Simulation summary

formula & functional & dissociation energy of the Si–O bond [eV] & reaction energy with an F atom [eV] & reaction energy with a CF radical [eV] \\
\hline
F3Si–OCF3 & CCSD(T) at the basis limit & 5.975 & -1.207 & -2.459 \\
(HO)3Si–OSiH3 & CCSD(T) at the basis limit & 6.300 & -0.891 & -1.767 \\
H3Si-OSiF3 & CCSD(T) at the basis limit & 5.968 & -0.563 & -1.009 \\
F3Si–OSiH3 & CCSD(T) at the basis limit & 6.398 & -0.783 & -1.659 \\